DFT results

1. NF₃(ads) on clean Ni(111), intact molecule, surface coverage 1.20 nm^-2: r²SCAN+rVV10 (remark: at best metastable, as a reacted form is lower in r2SCAN+rVV10) shortest interfacial N-Ni bond, adsorbate N to substrate Ni 1.96 Å, largest Δr(F–N) upon adsorption 0.015 Å